When gaseous ScS⁺ (singlet, cation of: scandium monosulfide) is calculated with ωB97X-D3(BJ), the Sc-S distance is 2.054 Å.